Simulation summary

r²SCAN predicts that ZrSi deposited on Si (100), with interfacial As has an interface energy of 1.48 J/m^2.
r²SCAN gives Au₅Sn deposited on InGaP₂ (110) an interface energy of 0.34 J/m^2.